Simulation summary

Formula, System, Theory, Remark, Size of the quadrupole coupling C_Q of ¹⁷O (mean over 24 sites) [MHz], Size of the quadrupole coupling C_Q of ¹⁷O (lowest of 24 sites) [MHz], Size of the quadrupole coupling C_Q of ¹⁷O (highest of 24 sites) [MHz], Scatter (1σ) of the size of the quadrupole coupling C_Q of ¹⁷O (over 24 sites) [MHz], Size of the quadrupole coupling C_Q of ¹⁷O (mean over the 3 sites where it's bonded to 1 Ga and 2 Zn) [MHz], Size of the quadrupole coupling C_Q of ¹⁷O (mean over the 3 sites where it's bonded to 2 In and 1 Zn) [MHz]
low-density amorphous InGaZnO4 (4.75 g/cm³), O atom (of those within 4 Å) whose 1s level changes most at an O vacancy holding one H (charge -1; with two electrons trapped on metals), HSE06 on r²SCAN geometries, such values missed their lab check; a learned potential made the glass; some sites may ionize in a larger cell; some sites aren't minima in HSE06; some sites include a lasting rearrangement of the glass; most sites are probably less stable than at charge +1, 4.40, 2.08, 6.87, 1.36, 5.05, 5.17